DFT results

With r2SCAN0, we obtain for ordered Ba2NBr0.25Cl0.25I0.5 (space group P2/m) (remark: doubtful: it includes the strain energy of another functional's geometry) a ΔE_mix vs. R-3m Ba4N2BrI and R-3m Ba4N2ClI of 1.741 meV per atom.